Simulation summary

Task: estimate the DFT-r2SCAN result for a Zn atom (bonded to 4 O at 1.93 to 1.96 Å) in a-InGaZnO4 (defect-free, quenched sample 5) (remark: such values missed their lab check; a learned potential made the glass).
Answer: ⁶⁷Zn quadrupole coupling constant (C_Q) -13.5 MHz and ηQ 0.57